Computed values

| compound | symmetry | theory | volume [Å^3/atom] |
|---|---|---|---|
| Lu2CCl2 | R-3m | r2SCAN+D3(BJ) | 20.1 |